formula & system & method & remark & in-plane surface stress τ in the direction of the 5.25 Å cell vector (positive in tension) [N/m] & surface stress perpendicular to the 5.25 Å cell edge (tensile positive) [N/m] & abs. shear surface stress (along the 5.25 Å cell axis) [N/m] \\
\hline
a free-standing (110) film of 6 cation layers cut from monoclinic (P21/c) HfO2 & bare & r2SCAN+rVV10 & not checked against measurements & -2.41 & 1.75 & 0.17 \\